Calculated properties

When C16H14FeN6S4 (P-1) is calculated with r2SCAN+rVV10, the a-axis hole mass mh,a is 2.8 m0.
We ran DFT (r2SCAN) on Rb4GeO4 (P21/c) and found that its hole eff. mass (b direction) is 5.3 m0 and its mh* (11° from a*) is 45 m0.
When SmUO4 (R-3m) is calculated with r2SCAN+U, the mh* (ab plane) is 3.5 m0.
When C16H8F8I4S2 (P-1) is calculated with r2SCAN+rVV10, the hole effective mass along a direction 14° from [10−1] is 1.5 m0 and the mh* (2° from b) is 4.5 m0.
We ran r2SCAN+rVV10 on K2Mg(CO3)2·4H2O (P21/c) and found that its hole eff. mass (b direction) is 32 m0 and its hole effective mass along a direction 17° from [101] is 43 m0.
We ran r2SCAN+U on Mg14CoMnO16 (P4/mmm) and found that its mh* (ab plane) is 33 m0 and its effective mass of holes in the c direction is 1.1 m0.
When CsBiFeCl6 (C2) is calculated with r2SCAN+U+rVV10, the hole effective mass at 2° from the a axis is 3.5 m0, the hole eff. mass (b direction) is 16 m0 and the valence-band hole effective mass at an angle of 2° to the reciprocal axis c* is 25 m0.
When Na2PmYF8 (I-4m2) is calculated with DFT (r2SCAN), the mh* (ab plane) is 4.5 m0 and the effective mass of holes in the c direction is 2.1 m0.
We ran DFT (r2SCAN) on Sm4Ge3S12 (R3c) and found that its mh* (ab plane) is 1.6 m0 and its effective mass of holes in the c direction is 2.4 m0.
We ran r2SCAN+U on RaMnO2Br (Cmcm) and found that its effective mass of holes in the c direction is 2.0 m0 and its a-axis hole mass mh,a is 18 m0.
When Cm2Ta2O7Cl2 (C2/m) is calculated with DFT (r2SCAN), the hole effective mass at 6° from the a axis is 8.3 m0, the hole eff. mass (b direction) is 21 m0 and the valence-band hole effective mass at an angle of 6° to the reciprocal axis c* is 25 m0.
We ran DFT (r2SCAN) on Fr2MnH5 (I4mm) and found that its mh* (ab plane) is 15 m0 and its effective mass of holes in the c direction is 5.9 m0.